## TlSe-type GaInSe2, (100) slab, 8.1 Å film
HISS results
calculated band gap: 0.00 eV

## Pt3TeSe5 (space group Cm, monoclinic)
HSE06+D3(BJ) results
calculated band gap: 0.00 eV

## Co2Nb (space group P63/mmc, hexagonal), (10-10) slab, 12.2 Å film
HSE06 results
calculated band gap: 0.00 eV
observed: bulk Co2Nb (MgCu2 type, Fd-3m): band gap = 0 eV (a metal, no gap)

## Nb2CrFe3 (space group P63/mmc)
r2SCAN results
remark: doubtful
calculated band gap: 0.00 eV

## TaTlCsCl6 (space group P3m1, trigonal)
LDA results
calculated band gap: 0.00 eV

## CoNi2, (001) film, about 10 Å thick, with Si for the outermost Ni
HSE06 results
calculated band gap: 0.00 eV

## Zn2AuPd5Ca8 (space group Fmm2, orthorhombic)
HSE06 results
calculated band gap: 0.00 eV

## V2Sr2BaO8 (space group R3m, rhombohedral)
HSE06 results
calculated band gap: 5.41 eV

## K2CdSnS4 (space group I-42m)
PBEsol results
calculated band gap: 2.16 eV
observed: K2CdSnS4 (monoclinic): band gap = 2.2 eV

## CuZrHfSi4 (space group Cmcm, orthorhombic), (001) slab, 5.5 Å film
HISS results
calculated band gap: 0.00 eV

## Ru3Zr2HfGe2Si (space group Amm2, orthorhombic)
HISS results
calculated band gap: 0.00 eV

## Cr2Y2C3 (space group C2/m, monoclinic), (010) slab, 8.4 Å film
PBEsol results
calculated band gap: 0.00 eV

## WTa (space group P-1, triclinic)
HSE06 results
calculated band gap: 0.00 eV

## BiCaSbO4 (space group Cm, monoclinic)
DSH results
calculated band gap: 3.63 eV

## Cu2NiPd (space group R-3m, rhombohedral), (11-20) slab, 5.2 Å film
r2SCAN results
calculated band gap: 0.00 eV

## GaVHf (space group P4/nmm, tetragonal)
HISS results
calculated band gap: 0.00 eV